Simulation summary

crystal, method, remark, adsorption energy referenced to the isolated gas-phase atom (negative if bound) [eV]
single Co adatom on the Mo(110) surface alloy with 25 at.% Cu in the outermost layer, r²SCAN+rVV10, this method missed its lab check on metal adatoms; functionals disagree on its spin; the added element's arrangement is assumed, -4.204
isolated W adatom on Ti(0001) under 3% biaxial tensile strain, RPBE, the same calculation in r2SCAN+rVV10 missed its lab check on metal adatoms; functionals disagree on its spin, -5.361